DFT results

Calculations on the reaction Ga(CF3COO)3* → Ga vacancy + Ga(CF3COO)3(g) at a top Ga atom (originally bonded to 3 F and 2 O) on fluorinated β-Ga2O3(010), with 11.6 F per nm² (1.37 nm² cell) with rev-vdW-DF2//r2SCAN+rVV10 (remark: not checked against measurements; a state may be metastable; the surface is metastable, as it has a lower form) yield a desorption energy of the etching product of 4.29 eV.
Calculations on the metal atom (of those within 4 Å) whose 1s level changes most at interstitial H (charge +1) in a-InZnO (In:Zn = 1:2) with DFT-r2SCAN (remark: such values missed their lab check; a learned potential made the glass; some sites aren't minima in HSE06; some sites include a lasting rearrangement of the glass) yield a mean absolute ⁶⁷Zn quadrupolar coupling constant C_Q over 21 sites where that atom is Zn of 23.2 MHz, a ⁶⁷Zn NMR quadrupolar coupling magnitude abs(C_Q), lowest of 21 Zn sites of 8.5 MHz, a max abs(C_Q) of ⁶⁷Zn over 21 sites where the atom is Zn of 51.7 MHz, a ⁶⁷Zn NQCC (C_Q) magnitude scatter (1σ, N = 21 Zn sites) of 9.9 MHz, a mean magnitude of the nuclear quadrupole coupling constant C_Q of ⁶⁷Zn over the 17 sites bonded to 4 O of 21.8 MHz and a mean magnitude of the nuclear quadrupole coupling constant C_Q of ⁶⁷Zn over the 3 sites bonded to 5 O of 21.8 MHz.
Calculations on oxygen-vacancy–fluorine complex near the interface of an amorphous HfO<sub>2</sub> film on amorphous Al<sub>2</sub>O<sub>3</sub> (1.9 Å from interface 1 on the amorphous Al<sub>2</sub>O<sub>3</sub> side) with DFT-HSE06 (remark: one site in one model; a lower structure may be missing; not checked against measurements) yield a detachment energy of fluorine as a free atom when the Fermi level lies at the valence band edge of amorphous HfO<sub>2</sub> of 2.83 eV and a F binding energy with E<sub>F</sub> at midgap of a-HfO<sub>2</sub> (free-atom reference, positive = bound) of 5.60 eV.
Calculations on one Ar atom in amorphous CaMgSi2O6 (at one cell's bottleneck, in a ring of 1 Ca, 2 Mg, 3 Si and 6 O atoms, centred 1.12 Å from the nearest atom of the undisturbed glass, closest contact Ar to O 2.60 Å) with r2SCAN on r2SCAN+rVV10 geometries (remark: not checked against measurements; a learned potential made the glass; bonds of the glass change) yield an activation energy of permeability (peak of the lowest-barrier path across the glass, gas-phase reference) of 2.33 eV and an E<sub>TS</sub> − E<sub>min</sub> for diffusion (TS: highest point of the easiest path through the glass, min: lowest-energy site) of 1.40 eV.